EAM (force field) predicts that the (110) surface of V (space group Im-3m) (10.5 Å film) has a surface energy σ of 2.12 J/m2. Measurements on V (bcc, Im-3m) find a mean surface energy of 2.5 J/m².
CHGNet 0.3.0 (machine-learned potential) gives the (11-20) surface of In3AlN4 (space group P3m1) (8.6 Å film) a surface energy σ of 0.68 J/m2.